Simulation summary

formula  space group  system  theory  remark  result
Nb₄CoP  No. 124  -  r2SCAN  -  Drude plasma frequency 2.4 eV; rms Fermi velocity 0.21 ×10⁶ m/s; Allen–Dynes logarithmically averaged phonon energy 20 meV; root-mean-square phonon energy ħω_2 weighted by electron–phonon coupling 22 meV; Eliashberg function moment 2∫ω α²F(ω) dω 280 meV²; phonon energy ħω where cumulative λ(ω) reaches λ/2 19 meV
TmBi₂O₄I  No. 123  calculated at 600 K  r2SCAN  -  κ_lat 2.5 W m⁻¹ K⁻¹; isotopically pure lattice thermal conductivity 2.5 W m⁻¹ K⁻¹; lattice contribution to the thermal conductivity with 100 nm grains 2.2 W m⁻¹ K⁻¹; phonon thermal diffusivity Dph 1.2 mm²/s; CV per unit volume 2.19 MJ/(m³ K); heat-capacity-weighted relative anharmonic linewidth (% of phonon frequency) 7.9
Cs₃Sr₂USe₆  No. 12  -  r²SCAN+rVV10  -  specific heat at constant volume at 298 K 0.227 kJ/(kg K)
MnF₃  No. 15  -  r²SCAN+U  -  phonon contribution to the Helmholtz free energy (T = 50 K) 54 meV/atom; phonon contribution to the Helmholtz free energy (T = 100 K) 52 meV/atom; phonon contribution to the Helmholtz free energy (T = 200 K) 41 meV/atom; phonon contribution to the Helmholtz free energy (T = 298 K) 22 meV/atom; phonon contribution to the Helmholtz free energy (T = 600 K) -77 meV/atom; phonon contribution to the Helmholtz free energy (T = 1000 K) -264 meV/atom
half-Heusler YPdSb  F-43m  -  r2SCAN  -  dω/dP of the highest-frequency phonon 3.5 cm-1/GPa; mode Grüneisen parameter γ of the highest optical phonon 1.94; minimum of −∂ln ωi/∂ln V over modes with ωi ≥ 50 cm-1 1.94; bulk modulus (K) 96 GPa
Cd₈Te₇Se  No. 216  -  r²SCAN+rVV10  -  phonon contribution to the Helmholtz free energy (T = 50 K) 17 meV/atom; phonon contribution to the Helmholtz free energy (T = 100 K) 8 meV/atom; phonon contribution to the Helmholtz free energy (T = 200 K) -23 meV/atom; phonon contribution to the Helmholtz free energy (T = 298 K) -67 meV/atom; phonon contribution to the Helmholtz free energy (T = 600 K) -244 meV/atom; phonon contribution to the Helmholtz free energy (T = 1000 K) -539 meV/atom
Cu₂AlBSe₄  No. 82  electrons  r²SCAN + spin-orbit coupling  -  thermoelectric power at 600 K and a carrier density of 1e+18 cm⁻³ -488 μV K⁻¹; thermoelectric power at 600 K and a carrier density of 1e+19 cm⁻³ -312 μV K⁻¹; thermoelectric power at 600 K and a carrier density of 1e+20 cm⁻³ -198 μV K⁻¹; thermoelectric power at 600 K and a carrier density of 1e+21 cm⁻³ -104 μV K⁻¹
clinopyroxene NaMnGe₂O₆  -  -  r²SCAN+U and HSE06  -  ωLO,max 934 cm-1
Ca₂ZnAsN  No. 11  calculated at 600 K  r2SCAN  -  κ_lat 2.1 W m⁻¹ K⁻¹; isotopically pure lattice thermal conductivity 2.1 W m⁻¹ K⁻¹; lattice contribution to the thermal conductivity with 100 nm grains 1.6 W m⁻¹ K⁻¹; phonon thermal diffusivity Dph 1.0 mm²/s; CV per unit volume 2.05 MJ/(m³ K); heat-capacity-weighted relative anharmonic linewidth (% of phonon frequency) 4.8
BaSrZnS₃  No. 62  -  r²SCAN+rVV10  without LO-TO splitting  maximum zone-center phonon frequency (no LO-TO splitting) 335 cm-1
Hg₄TeSe₃  No. 31  -  r²SCAN+rVV10  has imaginary modes; without LO-TO splitting  maximum zone-center phonon frequency (no LO-TO splitting) 177 cm-1
MgCdSe₂  No. 160  -  r²SCAN+rVV10  -  specific heat at constant volume at 298 K 0.319 kJ/(kg K)